Simulation summary

Q: What does r²SCAN+rVV10 give for a single Cu adatom on the Mo_0.75Au_0.25 top layer of Mo(110) (remark: the added element's arrangement is assumed)?
A: The energy change on exchange with a surface atom is -0.391 eV.

Q: What does r²SCAN+rVV10 give for a single W adatom on the Ta_0.75Si_0.25 top layer of Ta(110) (remark: the adatom is metastable, as it's lower once it enters or rearranges the surface; the added element's arrangement is assumed)?
A: The energy change on exchange with a surface atom is -1.084 eV.

Q: What does r²SCAN+rVV10 give for an isolated Cu adatom on Cu(111) with 0.25 ML of Bi substituted into the surface layer (remark: the added element's arrangement is assumed)?
A: The energy change on exchange with a surface atom is -0.703 eV.

Task: estimate the DFT-PBEsol result for a single Ru adatom on the W_0.75Co_0.25 top layer of W(110) (remark: the added element's arrangement is assumed).
Answer: energy change on exchange with a surface atom 0.972 eV